r2SCAN+rVV10 gives an inhibitor layer of butanethiol (bound by BuSH → C4H9S* + ½ H2) on Mo(110)-(2×1)-O (0.5 ML, threefold hollow sites) (simulation cell cross-section 1.82 nm²) (remark: this method missed its lab check on layers' densities and losses) a full-layer coverage, until sites run out or further molecules gain over 1.3 eV less than the first of 5.0 molecules per nm².

rev-vdW-DF2//r2SCAN+rVV10 predicts that an inhibitor layer of chlorotrimethylsilane (bound by SiMe3Cl + H* → SiC3H9* + HCl) on amorphous SiO2 with 4.1 OH per 100 Å² of surface (simulation cell cross-section 1.45 nm²) (remark: r2SCAN+rVV10 missed its lab check on layers' densities and losses; one patch of a glass that a learned potential made; the slab has a lower form; this layer may not form) has a full-layer coverage, until sites run out or further molecules gain over 0.5 eV less than the first of 2.8 molecules per nm².

optB88-vdW//r2SCAN+rVV10 predicts that an inhibitor layer of 2,2,6,6-tetramethyl-3,5-heptanedione (enol) (bound by Hthd + OH* → C11H19O2* + H2O) on amorphous Al2O3 with 7.2 OH per 100 Å² of surface (simulation cell cross-section 1.11 nm²) (remark: r2SCAN+rVV10 missed its lab check on layers' densities and losses; one patch of a glass that a learned potential made; the slab has a lower form) has a full-layer coverage, until sites run out or further molecules gain over 1.0 eV less than the first of 1.8 molecules per nm².

rev-vdW-DF2//r2SCAN+rVV10 predicts that an inhibitor layer of pentanenitrile (bound by BuCN → C5H8N* + ½ H2) on clean (111) facet of Cu (simulation cell cross-section 1.48 nm²) (remark: r2SCAN+rVV10 missed its lab check on layers' densities and losses; the full layer is unfavourable at 200 °C and 100 Pa; this layer may not form) has a full-layer coverage, until sites run out or further molecules gain over 0.5 eV less than the first of 6.1 molecules per nm².

optB88-vdW//r2SCAN+rVV10 predicts that an inhibitor layer of imidazole (bound by imidazole + OH* → C3H3N2* + H2O) on amorphous HfO2 with 6.7 OH per 100 Å² of surface (simulation cell cross-section 1.19 nm²) (remark: r2SCAN+rVV10 missed its lab check on layers' densities and losses; one patch of a glass that a learned potential made; the full layer is unfavourable at 200 °C and 100 Pa) has a full-layer coverage, until sites run out or further molecules gain over 0.5 eV less than the first of 3.3 molecules per nm².

r2SCAN+rVV10 predicts that an inhibitor layer of methanethiol (bound by MeSH → CH3S* + ½ H2) on bare Ru(0001) (1.57 nm² cell) (remark: this method missed its lab check on layers' densities and losses) has a full-layer coverage, until sites run out or further molecules gain over 1.8 eV less than the first of 6.3 molecules per nm².